DFT results

| Formula | System | Theory | Remark | +2/+1 CTL referenced to the VBM of amorphous InGaZn$_4$O$_7$ [eV] |
|---|---|---|---|---|
| near-interfacial In_i defect in an a-Al$_2$O$_3$/a-InGaZn$_4$O$_7$ stack | site in a-InGaZn$_4$O$_7$ at 0.7 Å from interface no. 2, coordinated by 5 O in the +3 state and by 5 O in the +1 state | HISS | one site in one model; a metastable level in HSE06; the glass itself may hold the carrier; includes a wider rearrangement of the stack; the defect moves or rebonds away from this site; the same calculation in HSE06 missed its lab check | 3.14 |
| gallium on the hafnium site near the interface of a-HfO$_2$ on a-InGaZn$_4$O$_7$ | 6-coordinated site (all O) in amorphous HfO$_2$, 6.0 Å away from interface 2 | HISS | one site in one model; the glass itself may hold the carrier; involves a charge at which the stack's own anions bond to each other; the same calculation in HSE06 missed its lab check | 0.46 |